Q: What does TASK give for tetragonal Al3AsSb2 [I-4m2]?
A: The mean electron mass is 0.26 m_e.

Q: What does DFT (PBEsol) give for trigonal SrHfP2O8 [P-3m1]?
A: The energy of formation is -2.9 eV/atom.

Q: What does PET-OMAD-S (machine-learned potential) give for tetragonal SrCd3S4 [P4/mmm]?
A: The bulk modulus is 64 GPa.

Q: What does PBEsol+DMFT give for NbSi2C3 [I-4m2]?
A: The largest lasting moment of a d shell in the paramagnet is 0.177 μB, the largest instantaneous moment of a d shell is 1.649 μB and the mass enhancement of the quasiparticles is 1.105.

Q: What does PET-OMAD-S+D3(BJ) (machine-learned potential) give for In2GaAl3Sb6 [P-4m2] (remark: without LO-TO splitting)?
A: The top optical phonon is 329 cm-1.

Q: What does r2SCAN meta-GGA give for LiNbRhIn [F-43m]?
A: The density is 8.377 g/cm³, the mean distance to the nearest neighbour is 2.734 Å, the lattice constant a is 6.315 Å and the mean distance from the In site to its 8 nearest neighbours is 2.734 Å.

Q: What does DFT (PBEsol) give for tetragonal LiNa2CuO2 [I4/mmm] (remark: doubtful: two programs disagree under PBEsol)?
A: The mean electron mass is 2.88 m_e.

Q: What does MACE-MPA-0 (machine-learned potential) give for AgGaAl5 [P4/mmm]?
A: The energy of formation is 0.1 eV/atom.